Calculated properties

| Crystal | Space group | Functional | Shear modulus μ [GPa] | Young's modulus of elasticity [GPa] |
|---|---|---|---|---|
| TiGeAs | P4/nmm, No. 129 | DFT (r2SCAN) | 85 | 208 |
| Pd3Au7 | Cm, No. 8 | DFT (r2SCAN) | 34 | 96 |